Computed values

## Rh(111) surface step H2O2(a) → OOH(a) + H(a) (1.9 MeCp/nm² preadsorbed), 1.57 nm² of surface per periodic cell
rev-vdW-DF2 results
remark: this method missed its lab check on clean surfaces' barriers; any barrier to entering the layer is left out
energy of the transition state relative to the gas-phase reactant: -0.23 eV

## the reaction MoO2Cl2* → MoOCl2* + O* on Si-terminated tetragonal MoSi2(112) precovered with 8.1 Cl per nm², 1.24 nm² cell
RPBE//rev-vdW-DF2 results
remark: the layer has a lower arrangement that the search missed; the surface itself rearranges; the layer rearranges into a higher form than its reference, and a lower one may exist; may include a further rebuilding of the surface; any barrier to entering the layer is left out
energy of the transition state relative to the gas-phase reactant: 2.08 eV